First-principles data

At the HSE level, C on O's site next to Nb on Hf's site in monoclinic HfO2 (P21/c) (charge +2, spin 1/2, on the O site with 3 Hf at a mean 2.08 Å, about C1 symmetry, nucleus: O with 3 Hf at 2.05 to 2.11 Å, 2.8 Å from the atom with the most spin) shows an oxygen-17 hyperfine interaction tensor eigenvalue closest to zero of -4.59 MHz, a ¹⁷O principal hyperfine coupling constant (middle by magnitude) of -4.63 MHz, a ¹⁷O principal hyperfine coupling constant (largest in magnitude) of -13.4 MHz and a core contribution to the ¹⁷O Fermi contact term of 2.19 MHz.

According to HSE, Tc on Zr's site in monoclinic ZrO2 (P21/c) (charge -1, spin 1, about C1 symmetry, nucleus: O with 2 Zr at 2.00 to 2.13 Å and 1 Tc at 2.02 Å, 2.02 Å from the atom with the most spin) has an oxygen-17 hyperfine interaction tensor eigenvalue closest to zero of 2.15 MHz, a ¹⁷O principal hyperfine coupling constant (middle by magnitude) of 3.91 MHz, a ¹⁷O principal hyperfine coupling constant (largest in magnitude) of -5.45 MHz and a core contribution to the ¹⁷O Fermi contact term of 1.14 MHz.

At the HSE level, Ge on Al's site next to Zr on Al's site in α-Al2O3 (R-3c) (charge +1, spin 1/2, about C3 symmetry, nucleus: O with 1 Ge at 1.82 Å and 3 Al at 1.88 to 2.06 Å, 1.82 Å from the atom with the most spin, mean of 3 alike) (remark: this charge is never the stable one) shows an oxygen-17 hyperfine interaction tensor eigenvalue closest to zero of -42.4 MHz, a ¹⁷O principal hyperfine coupling constant (middle by magnitude) of -42.5 MHz, a ¹⁷O principal hyperfine coupling constant (largest in magnitude) of -69.7 MHz and a core contribution to the ¹⁷O Fermi contact term of 6.42 MHz.